triclinic HgVO₃ in P1̄, No. 2; LDA+U (remark: doubtful); harmonic average of the effective mass of holes over crystal directions 0.671 mₑ
Ti3InN in Pm-3m, C substituting for N, 1 in 8; r2SCAN; a-axis lattice constant 4.187 Å; average distance from the impurity site to the 6 nearest atoms 2.107 Å; relative change in mean atomic volume 0.441 %
hexagonal Be₂Hf in P6/mmm, No. 191, (112̄0)-oriented surface, 15.1 Å thin film; r²SCAN+SOC; E_vac − EF 4.30 eV
trigonal Nb₃VN₄ in P3m1, No. 156; LDA; electronic DOS in a window of about ±0.4 eV centered on the Fermi energy 0.511 states/eV per atom